At the DFT (PBEsol) level, Mn2Ru3Pt2Ni3 (P4/mmm) shows a transverse acoustic velocity v_T in polycrystalline form of 2.999 km s⁻¹ and a Debye temperature (elastic) of 426.2 K.

At the DFT (PBEsol) level, Ag4InBi (F-43m) (remark: doubtful) shows a transverse acoustic velocity v_T in polycrystalline form of 1.346 km s⁻¹ and a Debye temperature (elastic) of 166.7 K.

At the r2SCAN meta-GGA level, BaSr2CaTe4 (P2/m) shows a transverse acoustic velocity v_T in polycrystalline form of 2.142 km s⁻¹ and a Debye temperature (elastic) of 210.2 K.

At the DFT (PBEsol) level, Co2Pd2Fe (I4mm) shows a transverse acoustic velocity v_T in polycrystalline form of 2.817 km s⁻¹ and a Debye temperature (elastic) of 406.5 K.

At the SG4 level, CdPb4SeTe4 (Imm2) shows a transverse acoustic velocity v_T in polycrystalline form of 1.696 km s⁻¹ and a Debye temperature (elastic) of 177.6 K.

According to r2SCAN meta-GGA, Cu2CdSiSSe3 (Cm) has a transverse acoustic velocity v_T in polycrystalline form of 2.280 km s⁻¹ and a Debye temperature (elastic) of 273.6 K.

According to DFT (PBEsol), Ag2ZnBr2I2 (P1) has a transverse acoustic velocity v_T in polycrystalline form of 1.126 km s⁻¹ and a Debye temperature (elastic) of 119.3 K.

At the BEEF-vdW level, LaSeH (P-6m2) shows a transverse acoustic velocity v_T in polycrystalline form of 2.781 km s⁻¹ and a Debye temperature (elastic) of 335.9 K.

At the SevenNet-0 (machine-learned potential) level, Ag2GaBSe4 (Aem2) shows a transverse acoustic velocity v_T in polycrystalline form of 1.480 km s⁻¹ and a Debye temperature (elastic) of 176.0 K.

At the PET-OMat-S (machine-learned potential) level, Ag2CdGeSeTe3 (Ama2) shows a transverse acoustic velocity v_T in polycrystalline form of 1.544 km s⁻¹ and a Debye temperature (elastic) of 163.2 K.

At the DFT (PBEsol) level, Mn3Fe2Pd (P3m1) (in the Mn3Fe2Ni lattice) shows a transverse acoustic velocity v_T in polycrystalline form of 4.050 km s⁻¹ and a Debye temperature (elastic) of 619.2 K.

At the DFT (PBEsol) level, ordered GaSe0.5S0.5 (P2/m) shows a transverse acoustic velocity v_T in polycrystalline form of 2.263 km s⁻¹ and a Debye temperature (elastic) of 268.4 K.

At the r2SCAN meta-GGA level, CrFeCo4Al2 (R-3m) shows a transverse acoustic velocity v_T in polycrystalline form of 3.998 km s⁻¹ and a Debye temperature (elastic) of 589.0 K.

According to DFT (PBEsol), Li2UO4 (Cmmm) has a transverse acoustic velocity v_T in polycrystalline form of 2.096 km s⁻¹ and a Debye temperature (elastic) of 298.2 K.

At the DFT (PBEsol) level, Mn5CoZn4 (P4/mmm) shows a transverse acoustic velocity v_T in polycrystalline form of 2.958 km s⁻¹ and a Debye temperature (elastic) of 424.2 K.

According to DFT (PBEsol), Zn2Si2P3Sb (C2) (in the Zn2Si2As3Sb lattice) has a transverse acoustic velocity v_T in polycrystalline form of 3.403 km s⁻¹ and a Debye temperature (elastic) of 393.5 K.

At the r2SCAN meta-GGA level, W2Co3Cu (R-3m) (on the lattice of Nb2Co3Cu) shows a transverse acoustic velocity v_T in polycrystalline form of 2.309 km s⁻¹ and a Debye temperature (elastic) of 331.9 K.

According to DFT (PBEsol), BaSr2MgTe4 (P2/m) has a transverse acoustic velocity v_T in polycrystalline form of 1.996 km s⁻¹ and a Debye temperature (elastic) of 201.7 K.

According to r2SCAN meta-GGA, VNi6Ge6 (P6/mmm) has a transverse acoustic velocity v_T in polycrystalline form of 3.055 km s⁻¹ and a Debye temperature (elastic) of 433.2 K.

According to DFT (PBEsol), Pd3FePt4 (P4/mmm) (in the Mn3FePt4 lattice) has a transverse acoustic velocity v_T in polycrystalline form of 2.062 km s⁻¹ and a Debye temperature (elastic) of 286.6 K.

According to DFT (PBEsol), SiGe (Pnnm) has a transverse acoustic velocity v_T in polycrystalline form of 3.794 km s⁻¹ and a Debye temperature (elastic) of 449.9 K.

At the r2SCAN meta-GGA level, Al3NP2 (P3m1) shows a transverse acoustic velocity v_T in polycrystalline form of 4.626 km s⁻¹ and a Debye temperature (elastic) of 598.7 K.

According to PET-OMat-S (machine-learned potential), Ta2V2CrRh (Cm) has a transverse acoustic velocity v_T in polycrystalline form of 2.537 km s⁻¹ and a Debye temperature (elastic) of 344.9 K.

In experiments on Au (Fm-3m), the transverse speed of sound is 1.2 km/s (approximate). In experiments on Au (fcc, Fm-3m), the Debye temperature is 165 K. According to PBEsol+SOC, Au (Cmcm) has a transverse acoustic velocity v_T in polycrystalline form of 1.250 km s⁻¹ and a Debye temperature (elastic) of 164.6 K.

At the r2SCAN meta-GGA level, Ag7Cd (Fm-3m) (remark: doubtful) shows a transverse acoustic velocity v_T in polycrystalline form of 1.330 km s⁻¹ and a Debye temperature (elastic) of 172.7 K.

At the DFT (PBEsol) level, CaK2I4 (C2/m) shows a transverse acoustic velocity v_T in polycrystalline form of 1.370 km s⁻¹ and a Debye temperature (elastic) of 131.8 K.

According to r2SCAN meta-GGA, CdAuF5 (P-1) has a transverse acoustic velocity v_T in polycrystalline form of 1.455 km s⁻¹ and a Debye temperature (elastic) of 191.8 K.

According to SevenNet-0 (machine-learned potential), BaTiRuO6 (P-31c) has a transverse acoustic velocity v_T in polycrystalline form of 2.248 km s⁻¹ and a Debye temperature (elastic) of 304.3 K.

At the DFT (PBEsol) level, TiNbSb (P4/nmm) shows a transverse acoustic velocity v_T in polycrystalline form of 3.204 km s⁻¹ and a Debye temperature (elastic) of 403.8 K.

At the r2SCAN meta-GGA level, MgGa2S2Se2 (P1) shows a transverse acoustic velocity v_T in polycrystalline form of 2.420 km s⁻¹ and a Debye temperature (elastic) of 278.2 K.

According to r2SCAN meta-GGA, ZrCo2Al (Pm-3m) (remark: doubtful) has a transverse acoustic velocity v_T in polycrystalline form of 3.373 km s⁻¹ and a Debye temperature (elastic) of 464.0 K.

At the r2SCAN meta-GGA level, InAl2P2Sb (Cm) shows a transverse acoustic velocity v_T in polycrystalline form of 3.144 km s⁻¹ and a Debye temperature (elastic) of 356.8 K.